DFT results

We ran RPBE on Co on the Al site at the (112)[1$\bar{1}$0] symmetric tilt grain boundary in θ-CuAl$_{2}$ (1 solute atom per 0.83 nm²) (remark: not checked against measurements; a lower, rearranged form isn't counted) and found that its minimum segregation energy over all sites, relative to a substitutional site in bulk CuAl$_{2}$ (negative if bound) is -1.20 eV.